2H-silver aluminum oxide, Pt substituting for Al, Pt doping level: 25%; r2SCAN; a-axis length 2.931 Å; cell length c 12.57 Å; average distance from the impurity site to the 6 nearest atoms 2.074 Å; relative variation of the volume per atom 6.195 %
Y4PtIn3 in P4/mmm; r2SCAN; a-axis length 3.552 Å; cell length c 15.96 Å
ordered Sc3.5Ga1.5N in Cmmm; r2SCAN; a-axis length 4.382 Å; cell length b 21.98 Å; cell length c 4.284 Å
La3Cu in P4/mmm; PBEsol; a-axis length 3.630 Å; cell length c 8.504 Å
monoclinic InVO4 in C2/m, Zr substituting for V (site 1 of 2), 1 in 4; HSE06; a-axis length 9.961 Å; cell length b 10.02 Å; cell length c 7.060 Å; average distance from the impurity site to the 4 nearest atoms 2.006 Å; relative variation of the volume per atom 2.385 %
MgScRhIn3 in Pmma, La substituting for Sc, on 1 of 4 sublattice sites; r2SCAN; a-axis length 8.445 Å; cell length b 4.200 Å; cell length c 7.206 Å; average distance from the impurity site to the 11 nearest atoms 3.352 Å; relative variation of the volume per atom 3.526 %
Zr3AlC2 MAX phase in P6_3/mmc, Mg substituting for Zr (6-fold site), on 1 of 24 sublattice sites; r2SCAN; a-axis length 3.336 Å; cell length c 19.95 Å; average distance from the impurity site to the 6 nearest atoms 2.446 Å; relative variation of the volume per atom 0.119 %
cubic double perovskite strontium aluminum niobate, Sn substituting for Nb, on 1 of 4 sublattice sites; PBEsol; a-axis length 7.786 Å; average distance from the impurity site to the 6 nearest atoms 2.032 Å; relative variation of the volume per atom 0.795 %
PtNiCuAl3 in P3m1; r2SCAN; a-axis length 4.191 Å; cell length c 5.143 Å
ordered Zr0.5Ti1.5VC3 in C2/m, Fe substituting for vanadium, on 1 of 6 sublattice sites; r2SCAN; a-axis length 10.15 Å; cell length b 3.068 Å; cell length c 8.692 Å; average distance from the impurity site to the 6 nearest atoms 2.134 Å; relative variation of the volume per atom -0.109 %
Mo2Mn3Fe in R-3m; r2SCAN (remark: doubtful); a-axis length 4.688 Å; cell length c 11.69 Å; ρ_calc 9.233 g/cm³; mean NN distance 2.484 Å; mean separation ⟨d⟩ between manganese and its 6 closest neighbors 2.354 Å
SrPd2Bi in R-3m, P substituting for Bi, 1 in 8; r2SCAN; a-axis length 4.688 Å; cell length c 15.46 Å; average distance from the impurity site to the 6 nearest atoms 2.569 Å; relative variation of the volume per atom -2.130 %
Bi2SO6 in C2/c, Te substituting for S, 1 in 4; r2SCAN; a-axis length 14.27 Å; cell length b 4.375 Å; cell length c 8.239 Å; average distance from the impurity site to the 4 nearest atoms 1.814 Å; relative variation of the volume per atom 4.681 %
TiSnSe4 in P2/c; r2SCAN+D3(BJ); a-axis length 6.136 Å; cell length b 7.494 Å; cell length c 6.389 Å; β angle of the conventional unit cell 90.74 degrees
cubic zinc(II) sulfide; PBEsol; a-axis length 5.361 Å; ρ_calc 4.201 g/cm³; mean NN distance 2.321 Å; mean separation ⟨d⟩ between zinc and its 4 closest neighbors 2.321 Å; vs observed: a = 5.41 Å (cubic, 300 K), density = 4.08 g/cm³ (zincblende, theoretical (fully dense))
Ga3Al2BAs6 in P1; r2SCAN; a-axis length 3.909 Å; cell length b 6.794 Å; cell length c 10.34 Å
CuFe2S3 in Pnma; r2SCAN; a-axis length 5.987 Å; cell length b 9.963 Å; cell length c 6.136 Å; ρ_calc 4.925 g/cm³; mean NN distance 2.133 Å; shortest nearest-neighbor distance 2.095 Å; vs observed: CuFe2S3 (cubanite, Pnma): density = 4.1 g/cm³
HfNiGe in F-43m; r2SCAN; a-axis length 5.819 Å
ZrNi2Al5 in I4/mmm, Ti substituting for Zr, 1 in 5; r2SCAN; a-axis length 3.981 Å; cell length c 14.45 Å; average distance from the impurity site to the 12 nearest atoms 2.854 Å; relative variation of the volume per atom -1.074 %
K2RuF2Cl4 in C2/m; PBEsol; a-axis length 11.04 Å; cell length b 6.946 Å; cell length c 6.864 Å
Ag4Al3 in I4mm, Si substituting for Al (site 1 of 3), on 1 of 15 sublattice sites; r2SCAN; a-axis length 2.853 Å; cell length c 28.57 Å; average distance from the impurity site to the 12 nearest atoms 2.861 Å; relative variation of the volume per atom -0.139 %
silicon dioxide in Pnnm, N substituting for O (site 1 of 3), N doping level: 3.12%; HSE06; a-axis length 5.054 Å; cell length b 8.898 Å; cell length c 8.680 Å; average distance from the impurity site to the 2 nearest atoms 1.705 Å; relative variation of the volume per atom 0.555 %
Y2Ge5 in Pmmn; r2SCAN; a-axis length 3.903 Å; cell length b 3.999 Å; cell length c 18.85 Å; ρ_calc 6.107 g/cm³; mean NN distance 2.669 Å; shortest nearest-neighbor distance 2.467 Å
Co2AuCu3Sn6 in P312; r2SCAN; a-axis length 7.071 Å; cell length c 5.152 Å; ρ_calc 9.063 g/cm³; mean NN distance 2.573 Å; shortest nearest-neighbor distance 2.571 Å